Calculated properties

Crystal, Symmetry, Theory, Bulk modulus [GPa]
TiCu2Cs2Se4, P4_2/mcm, r2SCAN+rVV10, 34
Pu3CaK4O12, Im-3m, r2SCAN, 102
Bi2RhZr3Hf3, P-62m, r2SCAN, 119
cubic sodium tantalate, Pm-3m, r2SCAN, 213
K3SbO4, P2/c, r2SCAN, 56
Ga2FeTi2, I4_1/amd, r2SCAN, 113
Zr3Fe8Al, P3m1, r2SCAN, 141
Pd6NiV2, Fmmm, r2SCAN, 182
CoMnLaSi2, I-4m2, r2SCAN, 98
Zn2IrLa2, C2/m, r2SCAN, 62
Sc6Mg5Ge, Cmmm, r2SCAN, 56
Cu2Co3Y, P6/mmm, r2SCAN, 127
Sr2CuGa3Al4, P-4m2, r2SCAN, 64
RhInF6, R-3, r2SCAN, 40
zinc tantalate, P321, r2SCAN, 219
Mn2VB4, Immm, r2SCAN, 256